{"formula": "Cu2HgSiTeS3", "sg": "No. 8", "xc": "r²SCAN+rVV10 with independent particles and HSE06's gap", "spread of the onset of absorption between polarisations [eV]": 0.20, "electronic permittivity by independent particles": 8.44, "limiting solar efficiency of a film 500 nm thick [%]": 29.7, "absorption coefficient at 589 nm [per μm]": 7.57}
{"formula": "hexagonal Li2O2", "sg": "No. 194", "case": "gap: HSE06, wavelength: 589, thickness: 500", "xc": "r²SCAN with independent particles and HSE06's gap", "spread of the onset of absorption between polarisations [eV]": 0.63, "absorption coefficient at 589 nm [per μm]": 0.00, "limiting solar efficiency of a film 500 nm thick [%]": 0.0, "electronic permittivity by independent particles": 2.69, "Abbe number": 49.7}
{"formula": "BaAg6O4", "sg": "No. 52", "xc": "r²SCAN with independent particles and HSE06's gap", "spread of the onset of absorption between polarisations [eV]": 0.12, "electronic permittivity by independent particles": 5.74}
{"formula": "V4O5(PO4)2", "sg": "No. 1", "case": "gap: HSE06, wavelength: 365, thickness: 500", "xc": "r²SCAN+U with independent particles and HSE06's gap", "spread of the onset of absorption between polarisations [eV]": 0.08, "absorption coefficient at 365 nm [per μm]": 9.36, "limiting solar efficiency of a film 500 nm thick [%]": 7.9, "electronic permittivity by independent particles": 4.67}
{"formula": "CuFeO3", "sg": "No. 148", "case": "gap: HSE06, wavelength: 193, thickness: 500", "xc": "r²SCAN+U with independent particles and HSE06's gap", "spread of the onset of absorption between polarisations [eV]": 0.03, "absorption coefficient at 193 nm [per μm]": 102.26, "limiting solar efficiency of a film 500 nm thick [%]": 25.1, "electronic permittivity by independent particles": 9.92}
{"formula": "lithium niobite (LiNbO2)", "case": "gap: own, wavelength: 589, thickness: 500", "xc": "r²SCAN with independent particles and r²SCANh's gap", "spread of the onset of absorption between polarisations [eV]": 0.53, "absorption coefficient at 589 nm [per μm]": 0.00, "limiting solar efficiency of a film 500 nm thick [%]": 14.3, "electronic permittivity by independent particles": 7.76}
{"formula": "alpha-Cu3V2O8", "xc": "r²SCAN+U with independent particles and r²SCAN+U's gap", "spread of the onset of absorption between polarisations [eV]": 0.41, "electronic permittivity by independent particles": 5.49, "absorption coefficient at 589 nm [per μm]": 2.62, "limiting solar efficiency of a film 30 nm thick [%]": 7.9}
{"formula": "PbTi2O6", "sg": "C2/m", "xc": "r²SCAN with independent particles and HSE06's gap", "spread of the onset of absorption between polarisations [eV]": 0.14, "electronic permittivity by independent particles": 5.59, "limiting solar efficiency of a film 500 nm thick [%]": 5.7, "absorption coefficient at 589 nm [per μm]": 0.00}
{"formula": "inverse spinel NiFe2O4", "sg": "No. 74", "case": "gap: HSE06, wavelength: 589, thickness: 500", "xc": "r²SCAN+U with independent particles and HSE06's gap", "spread of the onset of absorption between polarisations [eV]": 0.06, "absorption coefficient at 589 nm [per μm]": 0.00, "limiting solar efficiency of a film 500 nm thick [%]": 2.5, "electronic permittivity by independent particles": 5.10, "Abbe number": 11.9, "experiment": "NiFe2O4 (spinel, Fd-3m): electronic permittivity = 7 (at 5000 nm, real part at about 5 um, above lattice modes, infrared optical constants)"}
{"formula": "AsSe2", "sg": "No. 5", "xc": "r²SCAN with independent particles and HSE06's gap", "spread of the onset of absorption between polarisations [eV]": 0.33, "electronic permittivity by independent particles": 10.04, "limiting solar efficiency of a film 30 nm thick [%]": 11.5, "absorption coefficient at 589 nm [per μm]": 6.36}